Relaxed structures from a DFT study of Mo(PF3)5 adsorbed on Mo/Si-terminated tetragonal MoSi2(110)

They can include metastable forms and reference structures, such as a clean host or a free molecule. Learned potentials proposed many of the starting structures, and made any amorphous part.

A slab (F15Mo37P5Si72), relaxed in rev-vdW-DF2 with the first 54 atoms held:
129
Lattice="13.6297 0 0 -6.8034 11.8102 0 0 0 27.5" pbc="T T F"
Si 3.422 0.648 6
Si 7.966 0.648 6
Si 12.509 0.648 6
Mo 1.138 1.968 6
Mo 5.681 1.968 6
Mo 10.224 1.968 6
Si -1.147 3.289 6
Si 3.396 3.289 6
Si 7.94 3.289 6
Si 1.154 4.585 6
Si 5.698 4.585 6
Si 10.241 4.585 6
Mo -1.13 5.905 6
Mo 3.413 5.905 6
Mo 7.956 5.905 6
Si -3.415 7.226 6
Si 1.129 7.226 6
Si 5.672 7.226 6
Si -1.113 8.521 6
Si 3.43 8.521 6
Si 7.973 8.521 6
Mo -3.398 9.842 6
Mo 1.145 9.842 6
Mo 5.689 9.842 6
Si -5.683 11.162 6
Si -1.139 11.162 6
Si 3.404 11.162 6
Mo 0 0 8.273
Mo 4.543 0 8.273
Mo 9.086 0 8.273
Si 2.259 1.321 8.273
Si 6.802 1.321 8.273
Si 11.345 1.321 8.273
Si 0.017 2.616 8.273
Si 4.56 2.616 8.273
Si 9.103 2.616 8.273
Mo -2.268 3.937 8.273
Mo 2.275 3.937 8.273
Mo 6.819 3.937 8.273
Si -0.009 5.257 8.273
Si 4.534 5.257 8.273
Si 9.077 5.257 8.273
Si -2.251 6.553 8.273
Si 2.292 6.553 8.273
Si 6.835 6.553 8.273
Mo -4.536 7.873 8.273
Mo 0.008 7.873 8.273
Mo 4.551 7.873 8.273
Si -2.277 9.194 8.273
Si 2.266 9.194 8.273
Si 6.809 9.194 8.273
Si -4.519 10.49 8.273
Si 0.024 10.49 8.273
Si 4.568 10.49 8.273
Mo 1.139 1.967 10.518
Mo 5.686 1.976 10.524
Mo 10.228 1.966 10.514
Si 10.247 4.582 10.549
Mo -1.13 5.904 10.52
Mo 3.416 5.914 10.525
Mo 7.955 5.899 10.527
Mo -3.399 9.837 10.515
Mo 1.145 9.84 10.513
Mo 5.683 9.839 10.515
Si 3.422 0.649 10.564
Si 7.964 0.646 10.567
Si 12.508 0.649 10.566
Si -1.142 3.287 10.57
Si 3.399 3.292 10.569
Si 7.938 3.288 10.567
Si 1.156 4.585 10.572
Si 5.706 4.597 10.581
Si -3.421 7.227 10.585
Si 1.128 7.225 10.568
Si 5.684 7.223 10.601
Si -1.114 8.52 10.565
Si 3.43 8.521 10.563
Si 7.976 8.505 10.595
Si -5.684 11.159 10.56
Si -1.139 11.159 10.559
Si 3.401 11.161 10.562
Mo 2.281 3.937 12.721
Mo 6.825 3.921 12.745
Mo 11.356 3.939 12.714
Si 9.073 5.263 12.747
Mo 0.004 7.871 12.717
Mo 4.547 7.891 12.741
Mo -2.258 11.805 12.703
Mo 2.282 11.804 12.717
Mo 6.824 11.805 12.71
Si 2.249 1.325 12.822
Si 6.776 1.313 12.814
Si 11.326 1.337 12.827
Si 0.045 2.602 12.825
Si 4.569 2.59 12.823
Si 9.126 2.577 12.793
Si -0.04 5.27 12.836
Si 4.522 5.271 12.804
Si 2.297 6.53 12.82
Si -2.231 6.556 12.82
Mo -4.543 7.885 12.789
Si -2.296 9.207 12.815
Si 2.243 9.196 12.814
Si 6.79 9.206 12.794
Si -4.5 10.476 12.798
Si 0.04 10.474 12.817
Si 4.585 10.514 12.792
Si 6.889 6.569 13.149
F 6.977 3.809 15.089
F 4.471 7.965 15.102
F 10.112 4.515 15.502
F -5.12 10.56 15.664
F -3.044 9.304 15.842
Mo 7.818 7.099 16.011
F 5.13 4.964 16.076
P 6.712 5.067 16.134
F -2.353 6.528 16.075
P 5.743 8.187 16.132
P -4.583 9.155 16.19
F 5.612 9.761 16.222
P 9.841 5.892 16.279
F 6.925 4.126 17.386
F 4.83 7.848 17.383
F 10.121 5.275 17.709
F -4.401 9.668 17.691
P 7.679 7.253 18.322
F 7.043 8.55 18.971
F 6.826 6.209 19.143
F 8.974 7.216 19.223

A slab (F15Mo37P5Si72), relaxed in rev-vdW-DF2 with the first 54 atoms held:
129
Lattice="13.6297 0 0 -6.8034 11.8102 0 0 0 27.5" pbc="T T F"
Si 3.422 0.648 6
Si 7.966 0.648 6
Si 12.509 0.648 6
Mo 1.138 1.968 6
Mo 5.681 1.968 6
Mo 10.224 1.968 6
Si -1.147 3.289 6
Si 3.396 3.289 6
Si 7.94 3.289 6
Si 1.154 4.585 6
Si 5.698 4.585 6
Si 10.241 4.585 6
Mo -1.13 5.905 6
Mo 3.413 5.905 6
Mo 7.956 5.905 6
Si -3.415 7.226 6
Si 1.129 7.226 6
Si 5.672 7.226 6
Si -1.113 8.521 6
Si 3.43 8.521 6
Si 7.973 8.521 6
Mo -3.398 9.842 6
Mo 1.145 9.842 6
Mo 5.689 9.842 6
Si -5.683 11.162 6
Si -1.139 11.162 6
Si 3.404 11.162 6
Mo 0 0 8.273
Mo 4.543 0 8.273
Mo 9.086 0 8.273
Si 2.259 1.321 8.273
Si 6.802 1.321 8.273
Si 11.345 1.321 8.273
Si 0.017 2.616 8.273
Si 4.56 2.616 8.273
Si 9.103 2.616 8.273
Mo -2.268 3.937 8.273
Mo 2.275 3.937 8.273
Mo 6.819 3.937 8.273
Si -0.009 5.257 8.273
Si 4.534 5.257 8.273
Si 9.077 5.257 8.273
Si -2.251 6.553 8.273
Si 2.292 6.553 8.273
Si 6.835 6.553 8.273
Mo -4.536 7.873 8.273
Mo 0.008 7.873 8.273
Mo 4.551 7.873 8.273
Si -2.277 9.194 8.273
Si 2.266 9.194 8.273
Si 6.809 9.194 8.273
Si -4.519 10.49 8.273
Si 0.024 10.49 8.273
Si 4.568 10.49 8.273
Mo 1.146 1.981 10.528
Mo 5.679 1.958 10.498
Mo 10.229 1.966 10.514
Mo -1.128 5.905 10.523
Mo 3.411 5.913 10.519
Mo -3.401 9.839 10.517
Mo 1.141 9.844 10.514
Mo 5.682 9.842 10.505
Si 3.418 0.649 10.551
Si 7.963 0.646 10.561
Si 12.511 0.653 10.562
Si -1.137 3.289 10.573
Si 3.399 3.302 10.566
Si 7.935 3.279 10.573
Si 1.16 4.588 10.584
Si 5.694 4.581 10.582
Si 10.251 4.578 10.567
Mo 7.96 5.897 10.577
Si -3.416 7.231 10.597
Si 1.124 7.228 10.562
Si 5.659 7.229 10.574
Si -1.119 8.522 10.569
Si 3.422 8.524 10.558
Si 7.978 8.518 10.572
Si -5.681 11.162 10.56
Si -1.139 11.155 10.556
Si 3.402 11.165 10.56
Mo -0.001 0.005 12.705
Si 4.572 2.57 12.749
Mo 6.794 3.841 12.742
Mo -2.249 3.926 12.724
Mo 0.01 7.878 12.715
Mo -2.27 11.802 12.694
Mo 2.283 11.804 12.709
Si 2.242 1.317 12.817
Si 6.774 1.285 12.793
Si 11.332 1.327 12.826
Si 0.058 2.606 12.841
Si 9.144 2.588 12.802
Mo 2.323 3.952 12.759
Si -0.017 5.268 12.834
Si -2.212 6.536 12.831
Si 2.313 6.57 12.79
Mo -4.53 7.913 12.778
Mo 4.555 7.901 12.759
Si -2.297 9.209 12.823
Si 2.238 9.209 12.805
Si 6.798 9.219 12.772
Si -4.504 10.498 12.81
Si 0.04 10.477 12.829
Si 4.583 10.498 12.791
Si 9.132 5.227 12.909
Si 4.577 5.298 12.922
Si 6.739 6.596 12.865
F 7.335 3.973 14.875
P 8.067 5.701 14.947
F 8.941 7.355 14.927
F 2.889 4.117 15.164
Mo 5.531 6.55 15.469
F 4.933 3.054 15.81
P 4.357 4.532 15.834
F 2.074 6.707 15.766
F 2.978 8.889 15.837
F 5.377 10.065 15.781
F 7.645 9.414 15.973
P 3.469 7.404 16.133
P 6.211 8.761 16.143
F 8.984 5.255 16.198
F 3.742 4.43 17.298
P 6.331 6.027 17.614
F 3.199 7.467 17.692
F 6.104 8.977 17.713
F 6.729 4.529 17.909
F 7.641 6.707 18.168
F 5.429 6.256 18.882

A slab (F15Mo37P5Si72), relaxed in rev-vdW-DF2 with the first 54 atoms held:
129
Lattice="13.6297 0 0 -6.8034 11.8102 0 0 0 27.5" pbc="T T F"
Si 3.422 0.648 6
Si 7.966 0.648 6
Si 12.509 0.648 6
Mo 1.138 1.968 6
Mo 5.681 1.968 6
Mo 10.224 1.968 6
Si -1.147 3.289 6
Si 3.396 3.289 6
Si 7.94 3.289 6
Si 1.154 4.585 6
Si 5.698 4.585 6
Si 10.241 4.585 6
Mo -1.13 5.905 6
Mo 3.413 5.905 6
Mo 7.956 5.905 6
Si -3.415 7.226 6
Si 1.129 7.226 6
Si 5.672 7.226 6
Si -1.113 8.521 6
Si 3.43 8.521 6
Si 7.973 8.521 6
Mo -3.398 9.842 6
Mo 1.145 9.842 6
Mo 5.689 9.842 6
Si -5.683 11.162 6
Si -1.139 11.162 6
Si 3.404 11.162 6
Mo 0 0 8.273
Mo 4.543 0 8.273
Mo 9.086 0 8.273
Si 2.259 1.321 8.273
Si 6.802 1.321 8.273
Si 11.345 1.321 8.273
Si 0.017 2.616 8.273
Si 4.56 2.616 8.273
Si 9.103 2.616 8.273
Mo -2.268 3.937 8.273
Mo 2.275 3.937 8.273
Mo 6.819 3.937 8.273
Si -0.009 5.257 8.273
Si 4.534 5.257 8.273
Si 9.077 5.257 8.273
Si -2.251 6.553 8.273
Si 2.292 6.553 8.273
Si 6.835 6.553 8.273
Mo -4.536 7.873 8.273
Mo 0.008 7.873 8.273
Mo 4.551 7.873 8.273
Si -2.277 9.194 8.273
Si 2.266 9.194 8.273
Si 6.809 9.194 8.273
Si -4.519 10.49 8.273
Si 0.024 10.49 8.273
Si 4.568 10.49 8.273
Si 3.428 0.644 10.549
Mo 1.142 1.973 10.526
Mo 5.685 1.966 10.514
Mo 10.224 1.975 10.515
Mo -1.136 5.898 10.526
Mo 3.409 5.897 10.524
Mo 7.957 5.906 10.513
Mo -3.397 9.842 10.521
Mo 1.147 9.841 10.518
Mo 5.693 9.845 10.515
Si 7.964 0.647 10.566
Si 12.525 0.654 10.594
Si -1.139 3.279 10.602
Si 3.397 3.291 10.566
Si 7.94 3.292 10.561
Si 1.148 4.571 10.581
Si 5.699 4.587 10.567
Si 10.242 4.584 10.564
Si -3.415 7.226 10.569
Si 1.127 7.222 10.569
Si 5.675 7.226 10.559
Si -1.113 8.52 10.572
Si 3.428 8.521 10.563
Si 7.974 8.522 10.565
Si -5.687 11.167 10.585
Si -1.135 11.159 10.571
Si 3.406 11.165 10.56
Mo 4.537 0.005 12.715
Mo 9.09 0.003 12.71
Si 2.251 1.322 12.746
Mo 2.293 3.94 12.745
Mo 6.824 3.94 12.716
Mo 11.345 3.929 12.742
Mo -4.536 7.876 12.718
Mo 0.01 7.868 12.721
Mo 4.557 7.874 12.703
Mo 13.618 -0.001 12.788
Si 6.778 1.328 12.827
Si 11.325 1.329 12.793
Si 4.605 2.617 12.793
Si 9.09 2.589 12.792
Si -0.027 5.26 12.804
Si 4.528 5.284 12.813
Si 9.065 5.275 12.814
Si 6.856 6.547 12.817
Si -2.229 6.559 12.822
Si 2.32 6.559 12.823
Si -2.304 9.214 12.837
Si 2.258 9.199 12.822
Si 6.788 9.203 12.813
Si -4.512 10.469 12.823
Si 0.05 10.472 12.825
Si 4.59 10.48 12.799
Si 0.032 2.561 13.151
F 2.465 3.873 15.091
F 11.244 3.943 15.109
F 3.443 0.784 15.481
F 4.243 10.953 15.67
F 6.378 9.795 15.828
Mo 0.052 1.49 16.009
P 11.693 2.73 16.134
P 1.24 3.475 16.13
F 0.527 4.892 16.056
F -4.518 10.606 16.143
F 10.268 2.049 16.222
P 5.73 11.197 16.185
P 2.12 0.363 16.288
F -2.103 3.684 17.389
F 2.149 3.78 17.387
F 2.809 0.491 17.707
F 5.392 10.775 17.686
P -0.146 1.522 18.32
F 12.043 1.415 18.971
F 0.329 2.778 19.15
F 0.539 0.414 19.212
